Simulation summary

| Formula | Symmetry | Case | Method | Remark | Result | observed |
|---|---|---|---|---|---|---|
| NiScC2 | #129 | - | r2SCAN | - | net spin moment 0.0 μB/atom | - |
| Y3Ge8(013) | #71 | - | r2SCAN | - | specific surface energy 0.8 J m-2 | - |
| Sn2Be15Ge15N32 | #1 | - | r2SCANh | - | formation energy -0.6 eV/atom | - |
| Ru3B | #164 | - | r2SCAN | - | formation energy -0.1 eV/atom | - |
| Al4CuFe3 | #123 | - | r2SCAN | - | compression modulus 137 GPa | - |
| ordered Sr0.5Ca0.5S | #166 | - | r2SCAN+rVV10 | - | mean atomic volume 25 Å³ per atom | - |
| tantalum hemicarbide(110) | #64 | - | r2SCAN | - | vacuum work function 4.2 eV | - |
| Ag47InS24 | Amm2 | - | r2SCANh | - | formation energy -0.2 eV/atom | - |
| Mg2CdTe3 | Cc | (101) surface | r2SCAN+rVV10 | - | specific surface energy 0.4 J m-2 | - |
| Ba32Ga12O | P1 | - | r2SCAN+rVV10 | - | formation energy -0.4 eV/atom | - |
| Zn6IrRu | #225 | - | r2SCAN | - | net spin moment 0.0 μB/atom | - |
| YMg3BeB27 | Cm | - | r2SCAN | - | compression modulus 183 GPa | - |
| spinel ZnGa2O4 | Fd-3m | - | G0W0 from r2SCAN (with r2SCAN's spin-orbit coupling added) | - | calculated min. direct gap (G0W0, incl. SOC) 5.23 eV; calculated difference between the direct and fundamental band gaps (G0W0+SOC) 0.25 eV | - |
| C2SF6 | #11 | - | r2SCAN+rVV10 | - | net spin moment 0.0 μB/atom | - |
| MoCa3O6 | #148 | - | r2SCAN+U | - | net spin moment 0.0 μB/atom | - |
| cesium niobate | #99 | - | r2SCAN+rVV10 | - | volumetric mass density 5.14 g/cc; energy relative to the most stable decomposition products 49 meV/atom; cohesion energy 5.95 eV/atom | - |
| calcite CaCO3 | R-3c | - | r2SCAN+rVV10 | - | formation energy -2.5 eV/atom | formation enthalpy = -1206.9 kJ/mol (298 K) |
| AlRu12Zr3C4(001) | #65 | - | RPBE | - | E_ad of N using RPBE -1.13 eV | - |
| Ga3InZrHf9C6Sb | #156 | - | r2SCAN | - | flatness of the equilibrium crystal shape 5.25; percentage area of the main crystallographic form in the equilibrium habit 74 %; ⟨γ⟩_Wulff 0.70 J m-2; energy of formation of a 5 nm nanocrystal -0.711 eV/atom; sphericity Ψ of the equilibrium particle shape 0.59 | - |
| RhIn2Ni4SbO12 | #146 | - | r2SCAN+U | - | volumetric mass density 6.72 g/cc; energy relative to the most stable decomposition products 68 meV/atom; density of states at the Fermi level 0.16 per eV per atom | - |
| MoNiPd | Pmmn | - | r2SCAN | - | compression modulus 244 GPa | - |
| ordered Mg0.6Zn0.4O | #12 | - | r2SCAN | - | mean atomic volume 9 Å³ per atom | - |
| Fe3MnTh4Si4(001) | #111 | - | r2SCAN | - | specific surface energy 0.6 J m-2 | - |
| ScHf4TaO12 | P21212 | - | HSE06 | - | net spin moment 0.0 μB/atom | - |
| HgBeTe2 | I-42d | - | r2SCAN | - | volumetric mass density 6.85 g/cc; energy relative to the most stable decomposition products 19 meV/atom; cohesion energy 2.51 eV/atom | - |
| Au3PdMo7Ta | #12 | - | r2SCAN | - | mean atomic volume 16 Å³ per atom | - |
| Ti2LiN3 | #12 | - | HSE06 | - | mean atomic volume 9 Å³ per atom | - |
| Ni5SiO7 | #12 | - | r2SCAN+U | - | formation energy -1.6 eV/atom | - |
| TiZrGe | #129 | no spin | r2SCAN | - | compression modulus 134 GPa | - |
| Be5Cu12PbGe6Se24 | #5 | - | r2SCAN | - | formation energy -0.4 eV/atom | - |
| MoVCuO6 | #2 | - | r2SCAN+U+rVV10 | - | net spin moment 0.0 μB/atom | - |
| Dy2CrO6 | C2/c | - | HSE06 | 4f levels left out | calculated minimum direct energy gap 3.05 eV | - |